Calculated properties

TASK gives near-interface C_O in a-SiO2/a-InGaZnO4 (model 2) (4.0 Å deep in a-InGaZnO4, measured from interface 1) (remark: one site in one model; a metastable level in HSE06; includes a wider rearrangement of the stack; the same calculation in HSE06 missed its lab check) a +2/+1 trap level above the valence band edge of amorphous InGaZnO4 of 1.10 eV and a 0/-1 trap level above the valence band edge of amorphous InGaZnO4 of 1.01 eV.